{"compound": "NbMn intermetallic", "space_group": "No. 221", "method": "r²SCAN", "remark": "without LO-TO splitting", "highest optical phonon frequency at Γ [cm-1]": 241}